DFT results

According to EAM (force field), FeCoNiAu$_3$ (Pm) (remark: doubtful: it relaxed to a cell whose proportions differ from the given one's by over 8%) has a mixing energy relative to FeCoNi$_4$ and FeCoAu$_4$ in the Amm2 structure of -18.12 meV per atom.